Computed values

OsSe2 in Pnnm, #58
functional: PBEsol
computed band gap: 0.39 eV

Zr2Fe3Ga in P63/mmc, +0.8% biaxial strain in the (10-10) plane
functional: SevenNet-l3i5 (machine-learned potential)
volume: 15.1 Å³/atom

B2PN in P-4m2, #115, -2.4% biaxial (001) strain at constant perpendicular cell length
functional: PBE+D3
lowest optical phonon at the zone centre (negative if imaginary): 417.3 cm⁻¹

GeSiO4 in C2221, #20, +2% (001) biaxial strain
functional: revPBE+D3
volume: 13.6 Å³/atom